First-principles data

Within GW (G₀W₀@HSE06), CS2 (Pbcn) is found to have a calculated E_g^dir of 6.273 eV.
Within DFT-PBEsol, Ga2TeS (P4/mmm) (at 2 GPa) is found to have a density of electronic states g(E) within roughly 0.2 eV on either side of the Fermi level of 0.336 states/eV per atom and an average electron speed at the Fermi level of 9.107 10⁵ m/s.